When Hf(SeO3)2 [P-3, No. 147] is calculated with DFT (PBE), the calculated density is 4.17 g/cm^3, the decomposition energy ΔE_d (compound minus competing phases) is 23 meV/atom and the atomization energy per atom is 5.04 eV/atom.

In the lab, TlAgTe (Pnma) shows a formation enthalpy of -62.8 kJ/mol (298 K, EMF). When TlAgTe [Pnma] is calculated with hybrid DFT (HSE06), the formation enthalpy is -0.29 eV/atom.

When BPN2F2 [Pc, No. 7] is calculated with optB86b-vdW, the net magnetic moment μ is 0.00 μB/atom.

When RbAl(SO4)2 [P-3m1, No. 164] is calculated with r2SCAN0, the calculated energy gap is 8.91 eV.

We ran DFT (PBE) on LiMn2SnN [P4/mmm, No. 123] and found that its maximum local magnetic moment is 2.21 μB, its saturation magnetization is 0.00 T, its abs(P(E_F)) is 0.0 % and its energy change from FM to the most stable non-FM ordering is -186 meV per magnetic atom.

We ran DFT (r2SCAN) on calcite-type InBO3 and found that its net magnetic moment μ is 0.00 μB/atom.

We ran r2SCAN+rVV10 on La2OCl4 [P2_1/m, No. 11] and found that its V/N is 22.9 Å^3/atom.

When PbHfO3 [R3c] is calculated with DFT (r2SCAN), the formation enthalpy is -2.76 eV/atom.